{"compound": "rutile tin(IV) oxide", "system": "under biaxial strain of -4.5% in the (001) plane", "observed": "unstrained SnO2 (P42/mnm): thermal conductivity 0.295 W/(cm K) (ceramic, 338.2 K, 98 wt% SnO2, bulk density 6.5 g/cm3); unstrained SnO2 (rutile, P42/mnm): thermal conductivity 55 W/(m K) (in the basal plane); unstrained SnO2 (tetragonal, P42/mnm): thermal conductivity 51.4 W/(m K) (single crystal, along c, 298 K, laser flash)", "method": "PET-OMAD-S (machine-learned potential)", "Tr(κ_L)/3 at 300 K [W/m-K]": 21.31, "300 K lattice thermal conductivity (LTC) transverse to the c axis [W/m-K]": 20.17, "lattice thermal conductivity parallel to c (300 K) [W/m-K]": 23.57, "directionally averaged lattice thermal conductivity at 300 K without isotope scattering [W/m-K]": 21.87}
{"compound": "frankdicksonite (barium difluoride)", "observed": "thermal conductivity 11 W/(m K) (single crystal, 300 K)", "method": "PET-OMAD-S+D3(BJ) (machine-learned potential)", "Tr(κ_L)/3 at 300 K [W/m-K]": 7.139, "directionally averaged lattice thermal conductivity at 300 K without isotope scattering [W/m-K]": 7.157}